DFT results

compound & space group & system & theory & remark & result & experimental value \\
\hline
CuMgY & P-62m & - & PET-MAD-S 1.6 (machine-learned potential) & - & G_VRH 24.06 GPa; isotropic Young's modulus in the Voigt–Reuss–Hill (VRH) scheme 63.12 GPa; elastic stiffness constant C11 83.67 GPa; elastic stiffness constant C12 35.98 GPa; elastic stiffness constant C13 49.25 GPa; elastic stiffness constant C33 66.94 GPa & - \\
Ag6Al4Y & P-6m2 & - & LDA & - & near-Fermi-level density of states (DOS, window half-width ≈ 0.4 eV) 0.343 states/eV per atom & - \\
ordered Hf0.25Zr0.75S2 & R-3m & 2D form, 1L & rVV10 & - & E_vac − E_VBM 6.51 eV & - \\
AgLa5Pb3 & P63/mcm & - & HSE06 & - & near-Fermi-level density of states (DOS, window half-width ≈ 0.4 eV) 0.735 states/eV per atom & - \\
C4NZr5 & Immm & neutral vacant carbon site (VC) (site 2 of 2), 30-atom cell, chemical potentials of the pure elements & PET-MAD-S 1.6 (machine-learned potential) & - & formation energy E_f 1.49 eV & - \\
lithium niobate-type magnesium titanate & - & tellurium-for-magnesium substitution (TeMg), site fraction 1/8 & r2SCAN+rVV10 & - & substitution energy E_sub 8.59 eV & - \\
O6Rh2Sr & P-31m & neutral native oxygen interstitial (O_i), 27-atom cell, chemical potentials of the pure elements & PBEsol & doubtful & formation energy E_f 0.59 eV & - \\
CoCu6Ni3Pt2 & Cm & - & EAM (force field) & - & G_VRH 58.82 GPa; isotropic Young's modulus in the Voigt–Reuss–Hill (VRH) scheme 157.6 GPa; largest normal-mode wavenumber at the simulation cell's Brillouin-zone center 291.6 1/cm; ΔH_mix relative to PtNi2Cu3 (Amm2) and PtCo2Cu3 (Amm2) 0.179 meV/atom; isotropic Poisson ratio (VRH) 0.340; polycrystalline longitudinal sound velocity 4.494 km/s & - \\
CaCu2O4Sb2Se2 & C2/m & germanium-for-antimony substitution (GeSb), site fraction 1/8 & HISS & - & near-Fermi-level density of states (DOS, window half-width ≈ 0.4 eV) 0.198 states/eV per atom & - \\
BaAl2O4 & P6322 & - & WC & doubtful: it includes the strain energy of another functional's geometry & ΔEf -3.05 eV atom⁻¹ & BaAl2O4 (hexagonal, P63): formation enthalpy -2324.2 kJ/mol (298 K) \\
AsGaSZn (11-20) & R3m & t_film = 9.8 Å & PBEsol & - & electron affinity χ 3.87 eV & - \\
InTi3 (100) & Pmmn & t_film = 11.8 Å & PBEsol & - & near-Fermi-level density of states (DOS, window half-width ≈ 0.2 eV) 1.238 states/eV per atom & - \\
beryllium peroxide & Pa-3 & - & DD-r2SCANH & - & theoretical band gap 8.23 eV & - \\
AlAs4Ga6P3 & Imm2 & - & HSE06 & - & theoretical largest energy gap near the Fermi level 2.031 eV; theoretical HOMO-LUMO gap 2.031 eV & - \\
MoAl12 & Im-3 & Ti substituting for Al, 8.33% Ti & LDA & - & near-Fermi-level density of states (DOS, window half-width ≈ 0.4 eV) 0.493 states/eV per atom & - \\
magnesium heptaboride & C2/m & tellurium-for-magnesium substitution (TeMg) (12-fold site), site fraction 1/8 & LDA & doubtful: it includes the strain energy of another functional's geometry & substitution energy E_sub 7.99 eV & - \\
Co2Fe3Pd & P4/mmm & - & EAM (force field) & doubtful: it relaxed to a cell whose proportions differ from the given one's by over 8% & wavenumber of the lowest-lying optical phonon at the Brillouin zone centre (negative if imaginary) 119.9 1/cm & - \\
Mo3Ru5 (11-20) & P-6m2 & t_film = 6.8 Å & BEEF-vdW & - & theoretical band gap 0.00 eV & - \\
Au4CuGa2 & Pbam & - & r2SCAN+D3(BJ)-ATM & - & near-Fermi-level density of states (DOS, window half-width ≈ 0.4 eV) 0.281 states/eV per atom & - \\
Ge4PdPt & R-3m & neutral palladium on the platinum site (PdPt), 24-atom cell, chemical potentials of the pure elements & r2SCAN & - & formation energy E_f 0.44 eV & - \\
palladium silicide & Fm-3m & gallium-for-silicon substitution (GaSi), site fraction 1/8 & revTPSS & doubtful: it includes the strain energy of another functional's geometry & substitution energy E_sub 0.18 eV & - \\
As2CaCu2 & P-3m1 & - & r2SCAN+SOC & doubtful: it includes the strain energy of another functional's geometry & ΔEf -0.52 eV atom⁻¹ & - \\
GaLiO4Zn2 & I-42m & copper-for-zinc substitution (CuZn), site fraction 1/8 & HSE06 & doubtful: the cells may be in different spin or electronic states, so their differences needn't come from the stated change & theoretical largest energy gap near the Fermi level 2.666 eV; theoretical HOMO-LUMO gap 2.666 eV; maximum atom-resolved spin moment 0.788 μ_B & - \\
Co2Pt2NiAl & C2/m & (010) surface, 7.4 Å film & MS-B86bl & - & near-Fermi-level density of states (DOS, window half-width ≈ 0.2 eV) 0.710 states/eV per atom; degree of spin polarisation around EF -41.52 %; maximum atom-resolved spin moment 1.981 μ_B & - \\